First-principles data

When the solution equilibrium [Au(HSO₄)(OH)(H₂O)₂]^+ + SO₄^2- <=> [Au(SO₄)₂(H₂O)₂]^- + H₂O (water as solvent) (ligand, in any protonation state: sulfate) is calculated with PBE0-D3(BJ)/SMD//B3LYP-D4 with no outer waters (remark: the same calculation in ωB97M-V/SMD missed its lab check; the method's mean absolute error on like measurements is 10.0 log units), the log10 of the association constant at 25 °C is 20.1. When the aqueous complexation reaction [Pt(C₂H₃N₃)(H₂O)₃]2+ + C₂H₃N₃ = [Pt(C₂H₃N₃)₂(H₂O)₂]2+ + H₂O (ligand, in any protonation state: 1,2,4-triazole) is calculated with PBE0-D3(BJ)/SMD//B3LYP-D4 with no outer waters (remark: the same calculation in ωB97M-V/SMD missed its lab check; the method's mean absolute error on like measurements is 10.0 log units), the log10 of the association constant at 25 °C is 12.8. We ran ωB97M-V/SMD//B3LYP-D4 with 12 explicit outer waters on the reaction of [Co(C₂H₃N₃)(H₂O)₅]³⁺ with C₂H₃N₃ in water to yield [Co(C₂H₃N₃)₂(H₂O)₄]³⁺ and H₂O (ligand, in any protonation state: 1,2,4-triazole) (remark: this method missed its lab check; the method's mean absolute error on like measurements is 2.5 log units) and found that its log10 of the association constant at 25 °C is 6.1 and its standard Gibbs free energy change for the reaction at 25 °C is -34.6 kJ mol⁻¹. When the solution equilibrium [La(H₂O)₉]^3+ + C₂H₄O₇P₂^4- <=> [La(C₂H₄O₇P₂)(H₂O)₅]^- + 4 H₂O (water as solvent) (ligand, in any protonation state: 1-hydroxyethane-1,1-diphosphonate) is calculated with ωB97M-V/SMD//B3LYP-D4 with 12 explicit outer waters (remark: this method missed its lab check; the method's mean absolute error on like measurements is 2.5 log units), the log10 of the association constant at 25 °C is 15.3 and the standard Gibbs free energy change for the reaction at 25 °C is -87.2 kJ mol⁻¹. We ran r²SCAN-D4/SMD//B3LYP-D4 with 12 explicit outer waters on the reaction [Pb(C₂H₃O₂)(H₂O)₃]⁺ + C₂H₃O₂⁻ ⇌ [Pb(C₂H₃O₂)₂(H₂O)] + 2 H₂O in aqueous solution (ligand, in any protonation state: acetate) (remark: the same calculation in ωB97M-V/SMD missed its lab check; the method's mean absolute error on like measurements is 2.9 log units) and found that its log10 of the association constant at 25 °C is 1.8. When the aqueous equilibrium [Cr(NO3)(H2O)5]²⁺ + NO3⁻ ⇌ [Cr(NO3)2(H2O)4]⁺ + H2O (ligand, in any protonation state: nitrate) is calculated with LC-ωPBE-D3(BJ)/SMD//B3LYP-D4 with no outer waters (remark: the same calculation in ωB97M-V/SMD missed its lab check; the method's mean absolute error on like measurements is 10.4 log units), the log10 of the association constant at 25 °C is 2.8. When the aqueous equilibrium [Pd(H2O)4]²⁺ + Br⁻ ⇌ [PdBr(H2O)3]⁺ + H2O is calculated with ωB97M-V/C-PCM//B3LYP-D4 with no outer waters (remark: the same calculation in ωB97M-V/SMD missed its lab check), the log10 of the association constant at 25 °C is 16.6. We ran ωB97M-V/SMD//B3LYP-D4 with no outer waters on the reaction of [Rh(NH₃)₂(H₂O)₄]³⁺ with NH₃ in water to yield [Rh(NH₃)₃(H₂O)₃]³⁺ and H₂O (remark: this method missed its lab check; the method's mean absolute error on like measurements is 9.3 log units) and found that its log10 of the association constant at 25 °C is 12.1 and its standard Gibbs free energy change for the reaction at 25 °C is -69.1 kJ mol⁻¹.